DFT results

crystal & case & theory & remark & O–Mo bond length [angstrom] & H···A distance as acceptor A in N–H···A [angstrom] & vertical position with respect to the top non-H surface atom prior to adsorption [angstrom] \\
\hline
amine-functionalized monoclinic HfO2(001) bearing 3.8 bridging NH2 and 3.8 bridging OH groups per square nanometer & O atom (bonded to Mo; accepting an H bond from N; one of 2 alike) of intact adsorbed MoO2Cl2, coverage 0.95 per nm² & r2SCAN+rVV10 & the surface is metastable, as it has a lower form & 1.71 & 2.18 & 1.2 \\